Crystal  Symmetry  System  Method  Remark  Result  measured
alumina  -  (0001) thin film, ~9 Å thick, outermost Al replaced by Ga  DFT-PBEsol  -  electron affinity 2.5 eV  -
Hf3ZrCN3  R3m  (11-20) facet, 6.5 Å thick  DFT-PBE  -  density of states within about 0.2 eV of the Fermi level 0.512 states/eV per atom  -
Ta2GeTe  Imm2  -  DFT-PBEsol  -  volume 19 Å³ per atom  -
ZrMoS4  P-6m2  As substituting for S (next to 3 Zr), 25% As  DFT (LDA)  -  density of states within about 0.4 eV of the Fermi level 0.291 states/eV per atom  -
delta′-niobium nitride  P63/mmc  (11-20) facet, 8.9 Å thick  DFT-PBEsol  -  mean distance to the nearest neighbour 2.106 Å; distance between the film's outermost nuclei 7.346 Å; shortest distance between two atoms 2.014 Å  -
MgZnO2  R3m  (11-20) surface, 8.0 Å film  MACE-MPA-0 (machine-learned potential)  -  surface energy 1.1 J/m²  -
wurtzite indium antimonide  -  (10-10) facet, 16.2 Å thick  DFT-PBE  -  calculated smallest direct gap 0.286 eV  bulk InSb (sphalerite, F-43m): band gap 0.18 eV (at Γ)
WPN  P3m1  -  PET-OMat-S (machine-learned potential)  -  volume 12 Å³ per atom  -
ScAlIn2O6  R3  -  DFT-HSE06  doubtful: it includes the strain energy of another functional's geometry  energy of mixing from ScIn3O6 and ScAl3O6 in the R3 structure 34.85 meV/atom  -
boron nitride  Cmc21  Si incorporated on the N sublattice, (11-20)-oriented, in-plane biaxial strain of +1%, 1 of 16 sites doped  DFT-PBEsol  -  lattice constant a 2.609 Å; lattice constant b 4.448 Å; lattice constant c 4.247 Å; mean distance from the doped site to its 4 nearest neighbours 1.839 Å; change in volume per atom 2.818 %  -
cerussite (lead carbonate)  Pnma  (0 1 0) facet, 7.7 Å thick  WC  -  electron affinity 3.3 eV  -
Sn3SSe3Te2  -  two-dimensional (2D) nanosheet  DFT-r2SCAN  doubtful  electron affinity 5.5 eV  -